Computed values

PET-MAD-S 1.6 (machine-learned potential) run on As4AuCa2Pd3 (P-4m2), neutral arsenic monovacancy (VAs) (site 3 of 3), supercell size: 40 atoms, reference: pure elements finished: ΔE_f = 1.4 eV
r²SCAN run on Ca2ScPt7P3 (I-4m2), neutral Pt vacancy (site 3 of 4), 26-atom cell, from the pure elements finished: ΔE_f = 1.7 eV
DFT-LDA run on AlCr6P (Pm-3), neutral antisite chromium on the aluminum sublattice (CrAl), supercell size: 32 atoms, reference: pure elements (remark: doubtful: it includes the strain energy of another functional's geometry) finished: ΔE_f = 1.3 eV
rVV10 run on HfSnTe4 (Cmc21), neutral hafnium monovacancy (VHf), supercell size: 36 atoms, reference: pure elements finished: ΔE_f = 3.3 eV
r²SCAN run on Cs2MnSe2 (Ibam), neutral manganese monovacancy (VMn), supercell size: 30 atoms, reference: pure elements (remark: not the ground state) finished: ΔE_f = 2.8 eV
r²SCAN run on ordered Sc0.625In0.375N (Fmm2), neutral scandium monovacancy (VSc) (site 4 of 4), supercell size: 32 atoms, reference: pure elements finished: ΔE_f = 9.8 eV
r²SCAN run on Ti3S4Se2 (P3m1), neutral S vacancy (site 4 of 4), 36-atom cell, from the pure elements (remark: doubtful: it includes the strain energy of another functional's geometry) finished: ΔE_f = 2.9 eV
r²SCAN+SOC run on AlNTaTi (P-6m2), neutral nitrogen monovacancy (VN), supercell size: 32 atoms, reference: pure elements (remark: doubtful) finished: ΔE_f = 3.2 eV
r²SCAN+SOC run on Al5Cu7Zr (Cm), neutral aluminum monovacancy (VAl) (next to 4 Al, 6 Cu and 2 Zr), supercell size: 26 atoms, reference: pure elements (remark: doubtful: it includes the strain energy of another functional's geometry) finished: ΔE_f = 2.4 eV
HSE06+D3(BJ) run on Br6Ga2Pb (R3), neutral interstitial copper (Cu_i), supercell size: 36 atoms, reference: pure elements (remark: doubtful: it includes the strain energy of another functional's geometry) finished: ΔE_f = 2.4 eV
OFR2 run on Al2B4N5As (Cm), neutral N vacancy (site 1 of 5), 24-atom cell, from the pure elements (remark: doubtful: it includes the strain energy of another functional's geometry) finished: ΔE_f = 3.8 eV
r²SCAN+SOC run on Au2CaGaGe (P4/nmm), neutral antisite gold on the germanium sublattice (AuGe), supercell size: 30 atoms, reference: pure elements (remark: doubtful: it includes the strain energy of another functional's geometry) finished: ΔE_f = 0.4 eV
GGA-PBEsol run on N2TeU2 (P-3m1), neutral nitrogen monovacancy (VN), supercell size: 30 atoms, reference: pure elements finished: ΔE_f = 4.1 eV
HSE06+D3(BJ) run on AlAsSe3 (C2/m), neutral Se vacancy (next to 3 Al), 30-atom cell, from the pure elements (remark: doubtful: it includes the strain energy of another functional's geometry) finished: ΔE_f = 2.3 eV
GGA-PBEsol run on ordered Zr3In0.75Ga0.25 (P4/mmm), neutral indium monovacancy (VIn) (site 2 of 2), supercell size: 32 atoms, reference: pure elements finished: ΔE_f = 3.7 eV
HSE06+D3(BJ) run on HgSe2Te (C2/m), neutral tellurium monovacancy (VTe), supercell size: 36 atoms, reference: pure elements (remark: doubtful: it includes the strain energy of another functional's geometry) finished: ΔE_f = 1.8 eV